First-principles data

* InAlN2 in R3m, +1.6% uniaxial strain along [0001], other dimensions held: PET-OMAD-S (machine-learned potential) strain energy per atom 3.386 meV atom⁻¹, σ_uniaxial (tensile > 0) 5.226 GPa